Calculated properties

Mg₂CdCaO₄ (space group Cm) by r2SCAN → mean distance between the oxygen site and the 4 closest atoms 2.110 angstrom